First-principles data

Compound; Space group; Functional; Remark; Pb2LaNbO6–Pb2LaNbS6 mixing energy (Pmm2 endmembers as reference) [meV/atom]
LaNbO3Pb2S3; Pmm2, no. 25; DFT-PBE; doubtful: it includes the strain energy of another functional's geometry; -49.55